Calculated properties

RPBE on r2SCAN geometries run on NbAl₃ [No. 139], Y impurity, rich limits set by the pure elements or spontaneous vacancies, ignoring other compounds (remark: the same calculation in r2SCAN missed its lab check) finished: activation energy for Al-vacancy-mediated diffusion at equilibrium under Nb-rich conditions, referenced to the most stable site = 2.79 eV, Al-rich equilibrium activation enthalpy of diffusion via V_Al, with its most stable site as the zero of energy = 5.53 eV